When a 2D form of Sn₂Ge₆S₃Se₅ is calculated with DFT-PBEsol, the electron affinity is 3.8 eV.
When the (100) surface plane of AgLaOS in P4/nmm (4.0 Å thick) is calculated with PBE+D3(BJ), the electron affinity is 3.3 eV.
When the (101̄0) surface plane of CaCsBr₃ in P6₃/mmc (6.7 Å thick) is calculated with DFT-PBEsol, the electron affinity is 1.8 eV.
We ran DFT-PBEsol on a neutral Hf vacancy (VHf) in a sheet of SnHf₂S₆ (simulation box of 27 atoms) (remark: doubtful) and found that its electron affinity is 5.3 eV.
We ran DFT-r2SCAN on the (100) surface plane of InSc₂YN₄ in I4/mmm (9.3 Å thick) and found that its electron affinity is 2.4 eV.
When the (112̄0) surface plane of ScRbO₂ in P6₃/mmc (8.2 Å thick) is calculated with DFT-PBE, the electron affinity is 1.0 eV.
We ran DFT-HSE06 on a sheet of Bi2InSbTe6 (remark: doubtful) and found that its electron affinity is 4.8 eV.
We ran PBE+D3 on Si substituting for Sb (3-fold site) in a sheet of Bi2Sb2SeTe2S3 (25% Si) and found that its electron affinity is 4.9 eV.